crystal; method; remark; energy relative to wurtzite [meV/atom]
B1 beryllia; DFT (PBE); doubtful: it includes the strain energy of another functional's geometry; 485.7